DFT results

An ordered monolayer of the carboxylic acid C7H6O2 (R-COOH → RCOO* + ½ H2, R = phenyl) on pristine Ta-terminated θ-TaN (0001) surface (molecules packed at 4.48 per nm², 2 to a cell) was studied in BEEF-vdW on rev-vdW-DF2 geometries (remark: not checked against measurements), where its Φ_bare equals 5.26 eV.
Within r2SCAN+rVV10 on rev-vdW-DF2 geometries, an ordered monolayer of the amine C8H19N (R-NH2 → RNH2*, R = octyl) on bare Au(111) substrate (molecules packed at 5.49 per nm², 2 to a cell) (remark: not checked against measurements; without the herringbone reconstruction) is found to have a Φ_bare of 5.28 eV.
An ordered monolayer of the alcohol C18H38O (R-OH → RO* + ½ H2, R = octadecyl) on bare Cu(100) substrate (molecules packed at 5.26 per nm², 2 to a cell) was studied in optB88-vdW on rev-vdW-DF2 geometries (remark: not checked against measurements; noisy by about 0.05 eV), where its Φ_bare equals 4.83 eV.
An ordered monolayer of the carboxylic acid C11H5F17O2 (R-COOH → RCOO* + ½ H2, R = 1H,1H,2H,2H-perfluorodecyl) on bare Pt(111) substrate (molecules packed at 3 per nm², 1 to a cell) was studied in optB88-vdW on rev-vdW-DF2 geometries (remark: not checked against measurements; noisy by about 0.05 eV), where its Φ_bare equals 5.99 eV.
An ordered monolayer of the thiol C2H6S (R-SH → RS* + ½ H2, R = ethyl) on bare Al(111) substrate (molecules packed at 4.84 per nm², 1 to a cell) was studied in rev-vdW-DF2 (remark: not checked against measurements), where its Φ_bare equals 4.29 eV.
An ordered monolayer of the phosphonic acid C4H11O3P (R-PO(OH)2 → RPO3H* + ½ H2, R = butyl) on bare CoSi2(111), ending in a Si-Co-Si trilayer (4.1 molecules per nm², 2 per cell) was studied in BEEF-vdW on rev-vdW-DF2 geometries (remark: not checked against measurements), where its Φ_bare equals 5.37 eV.
Within optB88-vdW on rev-vdW-DF2 geometries, an ordered monolayer of the alkyne C20H38 (R-C≡CH → RCC* + ½ H2, R = octadecyl) on bare Ta(110) substrate (molecules packed at 3.72 per nm², 2 to a cell) (remark: not checked against measurements; noisy by about 0.05 eV) is found to have a Φ_bare of 4.99 eV.
An ordered monolayer of the carboxylic acid C9H18O2 (R-COOH → RCOO* + ½ H2, R = octyl) on bare Ir(111) (5.24 molecules per nm², 1 per cell) was studied in BEEF-vdW on rev-vdW-DF2 geometries (remark: not checked against measurements), where its Φ_bare equals 5.72 eV.
An ordered monolayer of the phosphonic acid C12H27O3P (R-PO(OH)2 → RPO3H* + ½ H2, R = dodecyl) on bare Re(0001) (4.36 molecules per nm², 2 per cell) was studied in optB88-vdW on rev-vdW-DF2 geometries (remark: not checked against measurements; noisy by about 0.05 eV), where its Φ_bare equals 5.26 eV.
Within optB88-vdW on rev-vdW-DF2 geometries, an ordered monolayer of the carboxylic acid C19H38O2 (R-COOH → RCOO* + ½ H2, R = octadecyl) on bare Co(0001) (3.81 molecules per nm², 1 per cell) (remark: not checked against measurements; noisy by about 0.05 eV) is found to have a Φ_bare of 5.24 eV.
An ordered monolayer of the phosphonic acid C12H11O3P (R-PO(OH)2 → RPO3H* + ½ H2, R = biphenyl-4-yl) on bare Rh(111) substrate (molecules packed at 4.02 per nm², 2 to a cell) was studied in optB88-vdW on rev-vdW-DF2 geometries (remark: not checked against measurements; noisy by about 0.05 eV), where its Φ_bare equals 5.45 eV.
Within optB88-vdW on rev-vdW-DF2 geometries, an ordered monolayer of the alkyne C8H6 (R-C≡CH → RCC* + ½ H2, R = phenyl) on adsorbate-free TiN(100) (molecules packed at 3.2 per nm², 2 to a cell) (remark: not checked against measurements; noisy by about 0.05 eV) is found to have a Φ_bare of 3.19 eV.